When the point defect Co<sub>Si</sub> in Si (spin-1/2 defect with charge 0 in a roughly C_3v configuration) is calculated with PBEsol on HSE06 geometries (remark: not fully relaxed; another electronic state than HSE06's; may be spin-contaminated), the net spin on all the Co atoms is 0.53 electrons and the net spin on all the Si atoms is 0.47 electrons.
When the point defect Co<sub>Hf</sub> in baddeleyite-type HfO<sub>2</sub> (q = +2, S = 3/2, approximately C1 symmetry) is calculated with DD-PBE0 on HSE06 geometries (remark: a lower, rearranged state exists; the ground state is unsure), the net spin on all the Co atoms is 1.05 electrons, the net spin on all the Hf atoms is -0.04 electrons and the net spin on all the O atoms is 1.99 electrons.